Computed values

With DFT-r2SCAN, we obtain for a Ga atom (bonded to 4 O; 3.42 Å from the defect) at an O vacancy (charge 0; the missing O was bonded to 3 In and 1 Ga; nearest metals Ga at 1.4 Å, In at 1.9 Å, In at 2.2 Å, In at 2.6 Å and Ga at 3.4 Å) in non-crystalline InGaZnO₄ (remark: not checked against measurements; a learned potential made the glass; with the core hole its sign may differ) an initial-state ΔBE(Ga 1s) vs. the Ga mean in the defect-free film of -0.15 eV and a Ga 1s BE shift (initial state only, same atom, defective minus pristine) of -0.23 eV.